## CCHCHCC(ads) → CHCHCC(ads) + C(ads) on mixed-terminated (Al/Ru) RuAl(110)
r2SCAN+rVV10//rev-vdW-DF2 results
remark: the same calculation in rev-vdW-DF2 missed its lab check; the slab's lower magnetic state isn't used
barrier height from the adsorbed reactant to the transition state: 1.41 eV